Relaxed structures from a DFT study of In on B's site at the B core of the 30° Shockley partial in BP (F-43m)

They can include metastable forms and reference structures, such as a clean host or a free molecule. Learned potentials proposed many of the starting structures, and made any amorphous part.

The defect in the dipole's cell (B287InP288), relaxed in r2SCAN:
576
Lattice="17.1489 -15.7539 0.7958 16.2748 15.7539 -0.6512 0 0 12.8304" pbc="T T T"
P 10.005 7.534 -0.244
B 22.991 8.195 -0.196
P 13.769 4.906 -0.101
P 19.331 4.91 -0.08
B 15.623 5.559 -0.081
B 21.168 5.573 -0.122
P 15.608 7.523 -0.094
P 21.153 7.527 -0.134
B 11.881 8.177 -0.15
B 17.461 8.176 -0.09
P 11.901 10.148 -0.129
P 17.47 10.138 -0.07
B 13.776 10.8 -0.074
B 19.32 10.791 -0.088
P 17.537 2.288 -0.011
B 13.815 2.942 -0.047
B 19.371 2.949 -0.035
P 13.834 12.767 -0.009
P 19.348 12.753 -0.037
B 15.706 13.428 0.013
P 10.333 -0.367 0.145
P 15.783 -0.334 0.087
B 12.124 0.314 0.074
B 17.611 0.323 0.069
B 10.366 -2.343 0.241
B 21.446 -2.293 0.225
P 23.408 -5.562 0.367
B 8.578 -5.026 0.377
P 8.58 -3.115 0.372
P 25.278 -2.885 0.419
P 6.718 -5.625 0.467
B 25.283 -4.88 0.459
B 4.91 -2.346 0.57
B 27.207 -2.263 0.719
P 4.965 -0.352 0.701
B 3.187 0.333 0.783
P 33.001 -0.339 0.931
B 31.201 0.337 0.98
P 3.37 2.31 0.955
B 5.268 2.952 1.031
P 27.371 -0.287 1.067
P 5.306 4.921 1.102
B 27.602 3.024 1.225
P 27.62 4.968 1.255
B 7.188 5.55 1.258
B 9.07 8.206 1.327
P 9.144 2.24 1.43
P 25.763 2.41 1.421
P 10.962 4.899 1.425
B 23.916 5.646 1.395
P 23.913 7.573 1.392
B 11.001 2.928 1.49
B 22.125 2.974 1.519
P 16.556 4.905 1.533
P 22.095 4.936 1.475
B 12.825 5.556 1.485
B 18.401 5.561 1.523
P 12.816 7.525 1.468
P 18.385 7.52 1.51
B 14.679 8.177 1.507
B 20.229 8.176 1.481
P 14.695 10.143 1.529
P 20.232 10.129 1.497
B 16.557 10.798 1.545
P 7.677 -0.541 1.595
P 14.758 2.286 1.582
P 20.3 2.298 1.576
B 16.599 2.943 1.58
P 16.604 12.763 1.602
B 18.459 13.424 1.594
B 16.835 -12.769 1.744
P 13.02 -0.343 1.712
P 18.542 -0.332 1.689
P 24.056 -0.278 1.695
B 9.385 0.292 1.715
B 14.847 0.323 1.682
B 20.356 0.33 1.671
P 14.984 -13.432 1.751
P 16.873 -10.806 1.804
B 18.731 -10.154 1.823
P 18.744 -8.188 1.848
B 15.033 -7.531 1.842
P 15.015 -5.572 1.833
B 16.858 -4.916 1.824
P 11.286 -2.979 1.848
P 16.811 -2.954 1.78
B 13.108 -2.306 1.789
B 18.65 -2.297 1.78
B 13.187 -10.139 1.851
P 13.189 -8.185 1.87
B 20.605 -7.538 1.89
P 20.595 -5.568 1.875
B 11.318 -4.936 1.886
B 22.455 -4.907 1.936
P 22.418 -2.934 1.872
B 24.273 -2.239 1.933
P 24.352 -8.214 2.033
B 9.494 -7.556 1.97
P 9.489 -5.617 1.975
B 7.651 -2.436 1.963
B 25.754 0.54 1.968
P 26.232 -5.558 2.102
B 5.798 -4.977 2.094
P 5.813 -3.035 2.125
B 28.118 -4.928 2.251
P 28.157 -2.953 2.314
B 6.036 0.297 2.276
B 30.065 -2.316 2.389
P 2.288 -0.343 2.372
B 0.48 0.331 2.416
P 30.26 -0.335 2.547
B 28.474 0.334 2.612
P 6.218 2.26 2.627
P 28.518 2.331 2.768
B 8.133 2.868 2.942
P 8.133 4.869 2.905
B 26.697 5.619 2.881
B 24.835 3.123 2.984
P 24.834 5.027 2.976
B 10.006 5.546 2.994
P 10.006 7.535 2.964
B 22.992 8.201 3.016
P 11.958 2.275 3.142
P 23.05 2.336 3.122
P 13.767 4.903 3.108
P 19.331 4.912 3.128
B 15.621 5.558 3.128
B 21.168 5.577 3.087
P 15.609 7.522 3.114
P 21.153 7.531 3.075
B 11.879 8.185 3.054
B 17.462 8.176 3.118
P 17.474 10.139 3.137
P 11.895 10.162 3.072
B 13.771 10.803 3.132
B 19.326 10.794 3.119
B 23.08 0.353 3.239
P 17.537 2.289 3.197
B 13.809 2.939 3.163
B 19.37 2.951 3.174
P 13.819 12.771 3.193
P 19.366 12.758 3.167
B 15.693 13.429 3.218
P 17.739 -13.437 3.335
P 15.789 -0.334 3.294
P 21.287 -0.318 3.292
B 12.063 0.314 3.304
B 17.612 0.324 3.277
B 14.08 -12.762 3.378
B 19.608 -12.774 3.362
P 14.104 -10.801 3.434
P 19.654 -10.809 3.427
B 15.953 -10.148 3.417
P 15.96 -8.186 3.441
B 17.812 -7.533 3.447
P 17.796 -5.569 3.437
B 14.085 -4.92 3.437
P 14.043 -2.96 3.395
P 19.602 -2.951 3.406
B 15.874 -2.298 3.371
B 21.447 -2.282 3.43
P 10.231 -0.373 3.375
B 21.527 -10.166 3.489
P 10.425 -8.198 3.547
P 21.545 -8.19 3.51
B 12.264 -7.536 3.486
P 12.25 -5.583 3.478
B 19.648 -4.916 3.459
B 10.351 -2.329 3.454
B 23.416 -7.539 3.602
P 23.418 -5.551 3.572
B 8.552 -4.957 3.592
P 8.54 -2.998 3.589
P 25.303 -2.875 3.613
P 6.713 -5.612 3.679
B 25.294 -4.873 3.658
B 4.945 -2.348 3.776
B 27.239 -2.268 3.912
P 5.091 -0.37 3.883
B 25.8 0.535 3.875
B 3.267 0.323 3.961
P 32.967 -0.337 4.142
P 27.49 -0.298 4.164
B 31.15 0.332 4.184
P 3.385 2.305 4.154
B 5.276 2.944 4.228
P 5.312 4.919 4.304
B 27.618 3.029 4.401
P 25.792 2.399 4.477
P 27.625 4.968 4.453
B 7.191 5.55 4.462
B 9.07 8.211 4.534
P 9.118 2.231 4.647
P 10.956 4.894 4.635
B 23.923 5.627 4.603
P 23.917 7.563 4.602
B 10.989 2.92 4.7
B 22.125 2.974 4.726
P 16.556 4.906 4.741
P 22.096 4.933 4.683
B 12.822 5.554 4.691
B 18.4 5.562 4.731
P 12.815 7.524 4.671
P 18.383 7.52 4.718
B 14.679 8.176 4.712
B 20.227 8.175 4.69
P 14.695 10.143 4.732
P 20.228 10.128 4.708
B 16.558 10.798 4.749
P 24.174 -0.268 4.775
P 14.76 2.286 4.788
P 20.301 2.298 4.784
B 16.6 2.944 4.788
P 16.605 12.763 4.801
B 18.463 13.424 4.793
P 13.035 -0.342 4.903
P 18.544 -0.331 4.897
B 14.854 0.323 4.879
B 20.361 0.332 4.873
P 14.973 -13.435 4.959
B 16.829 -12.77 4.953
P 16.869 -10.806 5.012
B 18.73 -10.152 5.031
B 15.034 -7.53 5.05
P 15.016 -5.571 5.041
B 16.859 -4.916 5.032
P 11.289 -2.98 5.048
P 16.812 -2.953 4.987
B 13.11 -2.306 4.991
B 18.651 -2.296 4.986
B 9.276 0.281 4.985
B 13.19 -10.137 5.054
P 13.19 -8.184 5.077
P 18.744 -8.185 5.055
B 20.608 -7.533 5.098
P 20.6 -5.561 5.081
B 11.319 -4.939 5.087
B 22.464 -4.897 5.139
P 22.435 -2.92 5.072
B 24.304 -2.226 5.119
P 24.354 -8.212 5.238
B 9.495 -7.561 5.163
P 9.49 -5.621 5.162
P 26.232 -5.551 5.308
B 5.791 -4.978 5.308
B 7.625 -2.428 5.262
P 5.799 -3.04 5.353
B 28.116 -4.924 5.46
P 28.155 -2.948 5.527
P 2.316 -0.343 5.55
B 30.055 -2.313 5.601
B 0.505 0.332 5.593
B 5.92 0.315 5.55
P 7.617 -0.536 5.665
P 30.201 -0.329 5.765
B 28.37 0.349 5.823
P 6.193 2.273 5.849
P 28.484 2.33 5.973
P 8.129 4.874 6.115
B 26.701 5.61 6.083
B 8.122 2.877 6.154
B 24.885 3.003 6.158
P 24.86 4.959 6.163
B 10.003 5.548 6.202
P 10.005 7.536 6.17
B 22.989 8.199 6.217
P 11.967 2.277 6.346
P 23.071 2.321 6.313
P 13.768 4.907 6.315
P 19.33 4.91 6.335
B 15.622 5.56 6.336
B 21.167 5.573 6.293
P 15.607 7.524 6.322
P 21.153 7.528 6.282
B 11.88 8.18 6.258
B 17.46 8.177 6.327
P 17.469 10.139 6.346
P 11.9 10.152 6.273
B 13.775 10.801 6.335
B 19.319 10.792 6.329
B 23.17 0.359 6.383
P 17.537 2.288 6.405
B 13.814 2.943 6.369
B 19.371 2.95 6.381
P 13.83 12.768 6.394
P 19.347 12.754 6.378
B 15.704 13.429 6.419
P 17.746 -13.437 6.536
P 15.78 -0.335 6.502
P 21.338 -0.318 6.462
B 12.123 0.314 6.492
B 17.606 0.323 6.483
B 14.063 -12.768 6.586
B 19.614 -12.776 6.563
P 14.098 -10.805 6.64
P 19.657 -10.811 6.631
B 15.949 -10.15 6.625
P 15.959 -8.187 6.648
P 17.798 -5.568 6.643
B 14.082 -4.92 6.644
P 14.04 -2.959 6.602
P 19.606 -2.948 6.608
B 15.871 -2.298 6.578
B 21.454 -2.281 6.627
P 10.333 -0.367 6.561
B 21.529 -10.168 6.693
P 21.546 -8.191 6.716
B 12.262 -7.537 6.692
B 17.812 -7.533 6.654
P 12.245 -5.582 6.685
B 19.651 -4.913 6.664
B 10.366 -2.343 6.657
P 10.42 -8.196 6.752
B 23.416 -7.539 6.808
P 23.418 -5.55 6.778
B 8.577 -5.024 6.792
P 8.58 -3.114 6.788
P 25.298 -2.866 6.824
P 6.717 -5.622 6.882
B 25.291 -4.868 6.866
B 4.909 -2.344 6.987
B 27.224 -2.267 7.132
P 4.964 -0.351 7.118
B 3.185 0.334 7.198
P 33.004 -0.337 7.321
B 31.205 0.337 7.348
P 27.421 -0.295 7.416
P 3.369 2.311 7.37
B 5.268 2.952 7.446
P 5.306 4.922 7.516
B 27.606 3.019 7.625
P 27.621 4.964 7.664
B 7.188 5.551 7.672
B 9.068 8.21 7.741
P 9.144 2.24 7.846
P 25.768 2.407 7.767
P 10.961 4.901 7.84
B 23.926 5.629 7.78
P 23.918 7.562 7.791
B 11.001 2.929 7.906
B 22.14 2.965 7.927
P 16.557 4.905 7.949
P 22.103 4.928 7.884
B 12.824 5.559 7.899
B 18.402 5.561 7.939
P 12.815 7.528 7.881
P 18.385 7.521 7.926
B 14.678 8.18 7.921
B 20.23 8.175 7.897
P 14.692 10.147 7.943
P 20.231 10.129 7.913
P 7.676 -0.541 8.013
P 24.065 -0.285 8.019
B 25.778 0.516 7.973
P 14.759 2.286 7.998
P 20.311 2.296 7.985
B 16.601 2.943 7.996
B 16.554 10.8 7.96
P 16.598 12.766 8.015
B 18.454 13.425 8.008
P 13.021 -0.343 8.129
P 18.557 -0.332 8.089
B 9.384 0.292 8.131
B 14.849 0.323 8.098
B 20.381 0.33 8.056
P 14.981 -13.433 8.158
B 16.833 -12.769 8.156
P 16.872 -10.806 8.217
B 18.731 -10.154 8.236
P 15.016 -5.572 8.246
B 16.86 -4.916 8.237
P 16.814 -2.953 8.192
B 13.109 -2.306 8.204
B 18.655 -2.296 8.189
B 13.187 -10.14 8.263
P 13.189 -8.186 8.283
P 18.744 -8.187 8.262
B 15.033 -7.531 8.256
B 20.606 -7.537 8.304
P 20.597 -5.566 8.288
B 11.318 -4.937 8.3
B 22.458 -4.904 8.347
P 11.287 -2.979 8.263
P 22.419 -2.93 8.277
B 24.273 -2.236 8.329
P 24.352 -8.212 8.446
B 9.496 -7.56 8.381
P 9.489 -5.62 8.388
B 7.65 -2.437 8.379
P 26.231 -5.552 8.515
B 5.798 -4.978 8.51
P 5.812 -3.035 8.541
B 28.124 -4.943 8.658
P 28.176 -2.982 8.717
B 6.033 0.297 8.692
B 30.075 -2.315 8.798
P 2.28 -0.341 8.785
B 0.467 0.332 8.825
P 30.311 -0.331 8.922
B 28.54 0.334 8.964
P 6.217 2.26 9.042
P 28.513 2.33 9.183
P 8.133 4.87 9.32
B 26.703 5.618 9.292
B 8.132 2.868 9.357
B 24.842 3.128 9.376
P 24.834 5.03 9.368
B 10.005 5.548 9.409
P 10.005 7.537 9.379
B 22.998 8.188 9.425
P 23.06 2.328 9.539
P 13.767 4.905 9.523
P 19.336 4.908 9.541
B 15.621 5.559 9.543
B 21.175 5.571 9.499
P 15.608 7.524 9.529
P 21.156 7.526 9.489
B 11.878 8.184 9.47
B 17.462 8.177 9.533
P 11.895 10.158 9.491
B 13.77 10.807 9.55
B 19.325 10.794 9.534
B 23.082 0.333 9.631
P 11.958 2.275 9.557
P 17.544 2.288 9.61
B 13.81 2.94 9.578
B 19.379 2.947 9.586
P 17.472 10.141 9.552
P 13.819 12.776 9.614
P 19.363 12.759 9.582
B 15.692 13.431 9.637
P 17.734 -13.437 9.749
P 15.799 -0.333 9.706
P 21.286 -0.324 9.685
B 12.065 0.313 9.72
B 17.628 0.324 9.687
B 14.076 -12.761 9.793
B 19.605 -12.776 9.776
P 14.105 -10.797 9.848
P 19.651 -10.811 9.842
B 15.954 -10.148 9.831
P 17.795 -5.571 9.85
P 14.046 -2.959 9.809
P 19.6 -2.955 9.818
B 15.878 -2.297 9.784
B 21.445 -2.294 9.841
P 10.232 -0.374 9.79
B 21.525 -10.168 9.903
P 15.96 -8.185 9.855
P 21.541 -8.194 9.925
B 12.267 -7.534 9.9
B 17.811 -7.534 9.861
P 12.251 -5.581 9.892
B 14.088 -4.919 9.851
B 19.646 -4.921 9.872
B 10.351 -2.33 9.869
P 10.427 -8.198 9.959
B 23.413 -7.543 10.016
P 23.411 -5.556 9.988
B 8.553 -4.96 10.005
P 8.54 -3 10.004
P 25.29 -2.867 10.035
P 6.716 -5.62 10.091
B 25.288 -4.871 10.074
B 4.942 -2.348 10.191
In 25.818 0.418 10.233
B 27.293 -2.343 10.336
P 5.085 -0.371 10.299
B 3.258 0.323 10.377
P 27.919 -0.502 10.589
P 32.962 -0.335 10.563
B 31.146 0.335 10.608
P 3.381 2.304 10.569
B 5.274 2.943 10.642
P 5.31 4.918 10.719
B 27.647 3.081 10.835
P 27.653 5.004 10.871
B 7.189 5.548 10.877
B 9.067 8.209 10.95
P 25.785 2.659 10.992
P 10.956 4.895 11.049
B 23.928 5.616 11.021
P 23.92 7.555 11.017
P 9.118 2.231 11.062
B 10.988 2.92 11.115
B 22.132 2.967 11.145
P 22.1 4.928 11.1
B 12.822 5.555 11.107
B 18.403 5.56 11.144
P 12.814 7.525 11.089
P 18.385 7.519 11.132
B 14.678 8.177 11.128
B 20.229 8.173 11.104
P 14.694 10.145 11.149
P 20.229 10.126 11.122
P 14.762 2.286 11.202
P 20.307 2.296 11.2
B 16.603 2.943 11.201
P 16.558 4.905 11.155
B 16.557 10.799 11.166
P 16.604 12.765 11.22
B 18.461 13.424 11.21
P 23.903 -0.413 11.348
P 13.038 -0.342 11.316
P 18.555 -0.331 11.313
B 14.86 0.323 11.292
B 20.379 0.33 11.292
P 14.969 -13.434 11.377
B 16.826 -12.771 11.369
P 16.866 -10.809 11.427
B 18.725 -10.157 11.446
B 16.862 -4.913 11.446
P 16.815 -2.951 11.402
B 13.112 -2.306 11.405
B 18.655 -2.296 11.401
B 9.276 0.28 11.399
B 13.208 -10.111 11.47
P 13.201 -8.169 11.492
P 18.738 -8.194 11.47
B 15.04 -7.521 11.465
B 20.596 -7.548 11.513
P 15.02 -5.565 11.456
P 20.583 -5.585 11.497
B 11.32 -4.939 11.502
P 11.29 -2.98 11.462
P 22.396 -2.983 11.495
B 9.497 -7.563 11.578
P 9.491 -5.623 11.576
B 22.434 -4.938 11.558
B 24.237 -2.321 11.565
P 24.351 -8.214 11.654
P 26.227 -5.553 11.728
B 5.793 -4.983 11.721
B 7.625 -2.43 11.675
P 5.8 -3.043 11.767
B 28.117 -4.945 11.894
P 28.167 -2.981 11.969
B 30.061 -2.315 12.035
P 2.308 -0.343 11.97
B 0.494 0.332 12.019
B 5.919 0.315 11.964
P 7.617 -0.537 12.078
P 30.225 -0.325 12.238
B 28.4 0.358 12.311
P 6.192 2.273 12.264
P 28.486 2.343 12.401
P 8.128 4.873 12.53
B 26.703 5.619 12.508
B 8.122 2.877 12.568
P 24.846 4.991 12.626
B 10.003 5.547 12.618
P 23.06 2.321 12.749
B 24.858 3.047 12.658
P 11.968 2.276 12.76
P 21.302 -0.322 12.931
B 23.112 0.357 12.909
P 17.743 -13.438 12.953
B 14.066 -12.764 13.008
B 19.612 -12.778 12.979
P 19.654 -10.813 13.047
B 15.951 -10.149 13.042
P 14.041 -2.958 13.018
P 19.6 -2.954 13.03
B 15.873 -2.297 12.993
P 14.101 -10.799 13.058
B 21.527 -10.172 13.11
P 15.959 -8.186 13.065
P 21.541 -8.197 13.132
B 12.264 -7.533 13.109
B 17.811 -7.535 13.071
P 12.246 -5.579 13.102
P 17.795 -5.57 13.06
B 14.084 -4.918 13.06
B 19.646 -4.92 13.082
P 10.421 -8.19 13.171
B 23.413 -7.547 13.226
